DFT results

* Mg1 Ni1 [Pm-3m], (110) slab, 10.6-Å-thick slab: GGA-PBEsol N(E) within ~0.2 eV of E_F 0.514 states/eV per atom
* Li3 Mg2 [C2/m], (010) slab, 9.6-Å-thick slab: PBEsol+D3(BJ) N(E) within ~0.2 eV of E_F 0.488 states/eV per atom
* Hf1 Se2 Sn1 Te2 [Pm], sheet, layer count 2: SCAN N(E) within ~0.2 eV of E_F 0.237 states/eV per atom
* Si1 Zr2 [I4/mcm], (101) slab, 4.1-Å-thick slab: GGA-PBEsol N(E) within ~0.2 eV of E_F 1.057 states/eV per atom
* As1 Br1 V1 [P3m1]: DFT-LDA N(E) within ~0.2 eV of E_F 1.021 states/eV per atom, Fermi-surface average of v_F 2.289 10⁵ m/s, max. atomic spin moment m_s 0.000 Bohr magnetons, spin polarization near the Fermi level 17.57 %
* Nb1 O4 W1 [Cmmm], (010) slab, 10.5-Å-thick slab: GGA-PBEsol N(E) within ~0.2 eV of E_F 0.477 states/eV per atom
* D022-TiGa3, (100) slab, 3.7-Å-thick slab: r²SCAN N(E) within ~0.2 eV of E_F 0.778 states/eV per atom
* Ag2 Cu1 Sn1 [Pmn21], (100) slab, 9.2-Å-thick slab: GGA-PBEsol N(E) within ~0.2 eV of E_F 0.235 states/eV per atom